Computed values

Task: estimate the transition-state theory on rev-vdW-DF2//r2SCAN+rVV10 (no better than guessing on published processes) result for the initial uptake of SiH4 with no inhibitor on pristine p(2×2) Si(100) with tilted dimers versus an amorphous HfO₂ surface with a coverage of 6.7 OH per nm² (partial pressure of the precursor: 10 Pa) (remark: this method missed its lab check on sticking probabilities; first steps on ideal surfaces, not a film's selectivity; one patch of a glass that a learned potential made; this approach missed its lab check on selectivity).
Answer: log10 R_uptake(bare Si) − log10 R_uptake(HfO₂) at 400 °C 4.3 and log10 R_uptake(bare Si) − log10 R_uptake(HfO₂) at 500 °C 3.5